- tetragonal Ag2ScGaS4 (I-42m, #121): WC (remark: doubtful) hole mass (harmonic mean over directions) 1.042 m_e
- CO2 (Pa-3), at 1.5 GPa: LAK (remark: doubtful) hole mass (harmonic mean over directions) 4.083 m_e
- ilmenite-type zinc metasilicate (R-3, #148), uniaxial strain ∥ [0001]: +3.6%, transverse dimensions constant: PBEsol (remark: doubtful) hole mass (harmonic mean over directions) 1.761 m_e
- cubic NaYCo4O8 (F-43m, #216), (001) biaxial strain, ε = -1%: PBEsol (remark: doubtful) hole mass (harmonic mean over directions) 5.470 m_e
- Ga6AlPSb6 (Imm2), -2% biaxial strain in the (001) plane: PBEsol (remark: doubtful: the gap is so narrow that the bands may be inverted) hole mass (harmonic mean over directions) 0.172 m_e
- triclinic C6H6In2F2S4 (P-1, #2), at 1 GPa: rVV10 (remark: doubtful) hole mass (harmonic mean over directions) 4.247 m_e
- Mg4HgS2Te3 (Cm): r²SCAN hole mass (harmonic mean over directions) 0.616 m_e
- trigonal ScInSe2O8 (P-3m1, #164): PBEsol (remark: doubtful: two programs disagree under PBEsol) hole mass (harmonic mean over directions) 3.686 m_e